Calculated properties

ωB97M-V//ωB97X-D3(BJ) gives the gas-phase dissociative ionization e⁻ + HfCp2F2 → HfCp2F + F⁺ + 2 e⁻ (remark: not checked against measurements) a thermochemical threshold at 0 K of 23.71 eV.
ωB97M-V//ωB97X-D3(BJ) predicts that the InHF + Cl⁺ + 2e⁻ channel in the electron ionization of gas-phase InHFCl (remark: not checked against measurements) has a thermochemical threshold at 0 K of 16.92 eV.
r²SCAN-D4//ωB97X-D3(BJ) predicts that the gas-phase dissociative ionization e⁻ + MgH(vinyl) → Mg(vinyl) + H⁺ + 2 e⁻ (remark: not checked against measurements) has a thermochemical threshold at 0 K of 16.44 eV.
B2GP-PLYP-D3(BJ)//ωB97X-D3(BJ) gives the gas-phase dissociative electron attachment e⁻ + GeMe(vinyl) → Ge(vinyl)⁻ + CH3 (remark: not checked against measurements) a thermochemical threshold at 0 K of 1.74 eV.
B2GP-PLYP-D3(BJ)//ωB97X-D3(BJ) predicts that the CFBr + H⁺ + 2e⁻ channel in the electron ionization of gas-phase CHFBr (remark: not checked against measurements) has a thermochemical threshold at 0 K of 16.88 eV.
r²SCAN-D4//ωB97X-D3(BJ) predicts that the gas-phase dissociative ionization e⁻ + nPrSH → CH3CH2CHSH⁺ + H + 2 e⁻ (parent molecule: 1-propanethiol) (remark: not checked against measurements) has a thermochemical threshold at 0 K of 10.55 eV.
PBE0-D3(BJ)//ωB97X-D3(BJ) predicts that the gas-phase dissociative ionization e⁻ + GeCl2(py) → GeCl2 + pyridine⁺ + 2 e⁻ (py: pyridine) (remark: not checked against measurements) has a thermochemical threshold at 0 K of 9.95 eV.
r²SCAN-D4//ωB97X-D3(BJ) predicts that the gas-phase dissociative ionization e⁻ + SnMe3(OSiH3) → SnMe3⁺ + SiH3O + 2 e⁻ (remark: not checked against measurements) has a thermochemical threshold at 0 K of 10.56 eV.